According to rev-vdW-DF2, the band of the C-H stretch of CH bonded to two C and Ru (mixed with the antisymmetric C-H stretch of CH3 bonded to C; one mode per cell) at the reacting site after the step O-H* + Ru(EtCp)(dmpd) → O-Ru(dmpd)* + EtCpH (dmpd = 2,4-dimethylpentadienyl) on α-cristobalite SiO₂(101) surface with 4.9 single silanol groups per nm² (slab model with a cell area of 1.6 nm²) (remark: not checked against measurements; the product may have lower forms) has a per-cell infrared absorption intensity for light polarized normal to the surface of 7.2 km/mol.